* Pb2AlNbO6 in P4/mmm, neutral O vacancy (next to 1 Al and 1 Nb), 30-atom cell: PBE mean outward shift of the defect site's first shell of neighbours 0.102 Å, largest shift of a host atom 0.133 Å